DFT results

PBEsol run on clean (111) surface of rhodium, band of the antisymmetric C-H stretch of CH3 bonded to O (2 modes per cell) at the reacting site before the step OMe* + H* → MeOH (earlier: MeOH dissociates at a bond to H), cell area 1.0 nm² (remark: such values missed their lab check in r2SCAN+rVV10) finished: intensity-weighted band centre (harmonic) = 3025 cm^-1
r2SCAN run on InP (F-43m), P-site C in the core of the 90° P-core Shockley partial, Burgers vector 1/6⟨112⟩, line along ⟨110⟩, glide plane (111), core structure: glide set, with the double-period reconstruction, one defect per 16.7 Å of line (remark: this method missed its lab check in Si; includes the potential of a charged line, which depends on the cell) finished: binding energy to the dislocation in charge state -1 (positive = attractive) = 0.58 eV